Calculated properties

At the HSE level, the F_O substitution in the TiN(111)/amorphous HfO2/TiN(111) sandwich containing 5.2 extra O per nm² (site coordinated to 1 Hf and 3 Ti, 1.9 Å from the electrode's surface plane at interface 1, 8.6×10¹³ cm⁻²) (remark: one site in one model; the defect moves or rebonds away from this site; includes a wider rearrangement of the stack; another form of the defect shifts it differently; run without spin; only its sign was checked against measurements) shows a ΔΦ_B,n (> 0 when the effective work function increases) of 0.63 eV. At the HSE level, interstitial N in a stack of a-SiO2 between W(110) electrodes, O-enriched by 1.8 per nm² (1.3 Å from the outermost electrode layer at interface 1, areal density 8.8×10¹³ cm⁻²) (remark: one site in one model; only its sign was checked against measurements) shows a ΔΦ_B,n (> 0 when the effective work function increases) of 0.18 eV. At the GGA-PBEsol level, the Al_Ti substitution in the TiN(001)/amorphous SiO2/TiN(001) sandwich containing 1.7 extra O per nm² (outermost electrode layer at interface 1, site coordinated by 5 N, 8.6×10¹³ cm⁻²) (remark: one site in one model; only its sign was checked against measurements) shows a ΔΦ_B,n (> 0 when the effective work function increases) of 0.00 eV. According to LAK, N substituting for O in a stack of amorphous Al2O3 sandwiched between TiN(001) electrodes (site coordinated to 3 Al and 1 Ti, 2.1 Å from the electrode's surface plane at interface 1, 8.6×10¹³ cm⁻²) (remark: one site in one model; includes a wider rearrangement of the stack; only its sign was checked against measurements) has a ΔΦ_B,n (> 0 when the effective work function increases) of 0.18 eV. At the r²SCAN level, Y on Hf's site in a stack of monoclinic HfO2(001) between Ti3AlC(001) electrodes (2.9 Å from the electrode's outer plane at interface 1, at a site bonded to 6 O, 7.5×10¹³ per cm²) (remark: one site in one model; only its sign was checked against measurements) shows a ΔΦ_B,n (> 0 when the effective work function increases) of 0.15 eV. At the LAK level, interstitial oxygen in a stack of amorphous ZrO2 sandwiched between Pt(111) electrodes (1.1 Å from the outermost electrode layer at interface 1, areal density 9.9×10¹³ cm⁻²) (remark: one site in one model; run without spin; only its sign was checked against measurements) shows a ΔΦ_B,n (> 0 when the effective work function increases) of -0.01 eV. At the GGA-PBEsol level, an O vacancy in an Ru(0001)-electrode stack of amorphous SiO2 holding 1.1 more O per nm² (site coordinated to 2 Ru and 1 Si, 1.8 Å from the electrode's surface plane at interface 2, 10.5×10¹³ cm⁻²) (remark: one site in one model; only its sign was checked against measurements) shows a ΔΦ_B,n (> 0 when the effective work function increases) of 0.31 eV. According to GGA-PBEsol, W on Hf's site in a stack of orthorhombic Hf0.5Zr0.5O2 between W(001) electrodes (1.7 Å from the outermost electrode plane at interface 1, site bonded to 6 O, 7.5×10¹³ cm⁻²) (remark: one site in one model; the defect moves or rebonds away from this site; includes another atom's leaving its site; another form of the defect shifts it differently; the oxide holds a little charge at the Fermi level; only its sign was checked against measurements) has a ΔΦ_B,n (> 0 when the effective work function increases) of 0.25 eV. According to GGA-PBEsol, Si on Mo's site in a stack of amorphous Al2O3 between Mo(110) electrodes (at interface 1, in the electrode monolayer next to the oxide, with 3 Al–defect and 10 Mo–defect bonds, 8.9×10¹³ cm⁻²) (remark: one site in one model; includes a wider rearrangement of the stack; only its sign was checked against measurements) has a ΔΦ_B,n (> 0 when the effective work function increases) of -0.38 eV. According to LAK, an O vacancy in an Mo(110)-electrode stack of amorphous SiO2 holding 1.8 more O per nm² (site coordinated to 2 Mo and 1 Si, 1.7 Å from the electrode's surface plane at interface 1, 8.9×10¹³ cm⁻²) (remark: one site in one model; only metastable here; includes a wider rearrangement of the stack; only its sign was checked against measurements) has a ΔΦ_B,n (> 0 when the effective work function increases) of 0.15 eV. At the GGA-PBEsol level, N on the O site of o-Hf0.5Zr0.5O2 sandwiched between TiN(111) electrodes having 5.6 more O per nm² (site coordinated to 2 Hf and 3 Ti, 1.5 Å from the electrode's surface plane at interface 1, 6.3×10¹³ cm⁻²) (remark: one site in one model; the oxide holds a little charge at the Fermi level; only its sign was checked against measurements) shows a ΔΦ_B,n (> 0 when the effective work function increases) of 0.06 eV. At the GGA-PBEsol level, an N vacancy in a stack of amorphous HfO2 sandwiched between TaN(001) electrodes, with an excess of 4.8 O per nm² (6-fold Ta-coordinated site in the electrode, 4.4 Å from interface 1, 8.0×10¹³ cm⁻²) (remark: one site in one model; only its sign was checked against measurements) shows a ΔΦ_B,n (> 0 when the effective work function increases) of -0.02 eV. At the LAK level, a Ti vacancy in a stack of amorphous HfO2 and amorphous SiO2 between TiN(001) electrodes with 1.7 more O per nm² (in the electrode's outer plane at interface 1 (with the amorphous HfO2), at a site bonded to 5 N + 1 O, 8.6×10¹³ per cm²) (remark: one site in one model; only its sign was checked against measurements) shows a ΔΦ_B,n (> 0 when the effective work function increases) of 0.30 eV. According to GGA-PBEsol, Nb on Hf's site in a stack of monoclinic HfO2(010) between Mo(110) electrodes with 5.6 more O per nm² (3.2 Å from the electrode's outer plane at interface 1, in the monoclinic HfO2, at a site bonded to 7 O, 9.4×10¹³ per cm²) (remark: one site in one model; only its sign was checked against measurements) has a ΔΦ_B,n (> 0 when the effective work function increases) of -0.12 eV. At the HSE level, an N vacancy in a stack of monoclinic ZrO2(010) between TiN(001) electrodes (4.2 Å inside the electrode from interface 1, at a site bonded to 6 Ti, 9.2×10¹³ per cm²) (remark: one site in one model; only its sign was checked against measurements) shows a ΔΦ_B,n (> 0 when the effective work function increases) of -0.01 eV. According to HSE, interstitial O in a stack of monoclinic HfO2(010) between W(110) electrodes with 5.6 more O per nm² (1.5 Å from the outermost electrode layer at interface 1, areal density 9.4×10¹³ cm⁻²) (remark: one site in one model; only its sign was checked against measurements) has a ΔΦ_B,n (> 0 when the effective work function increases) of 0.04 eV.